rev-vdW-DF2 run on Co(CH3CH(CH3)NCHCNCH(CH3)CH3) adsorbed on Co/Si-terminated CoSi(100) precovered with 12.8 Si per nm², surface cell area 1.56 nm² finished: net adsorbate charge (Bader partitioning of the electron density) = -1.32 e, Δφ on adsorption = -0.81 eV, highest harmonic vibrational frequency of the adsorbate = 3060 cm⁻¹
HSE06 on r2SCAN geometries run on amorphous oxide with a metal composition of In:Ga:Zn = 1:3:2, O atom (bonded to 1 In, 1 Ga and 1 Zn; 3.36 Å from the defect) at interstitial H (charge -1; as H on metal; nearest metals Zn at 1.8 Å, In at 1.8 Å, Ga at 2.6 Å, Zn at 2.9 Å and Zn at 3.0 Å) (remark: such values missed their lab check; a learned potential made the glass; usually not the lowest form at this charge) finished: ¹⁷O C_Q = 5.97 MHz